Simulation summary

1. α-cristobalite SiO2(101) slab bearing 4.9 single silanols (≡Si-OH) per square nanometer of surface, band of the O-H stretch of weakly hydrogen-bonded OH bonded to Si (the lower in wavenumber of 2 such; 3 modes per cell) at the reacting site before the step O-H* + Hf(OMe)4 → O-Hf(OMe)3* + MeOH, computational cell 1.6 nm² in area: rev-vdW-DF2 (remark: not checked against measurements) absolute IR intensity A per cell (E-field perpendicular to the surface) 50 km/mol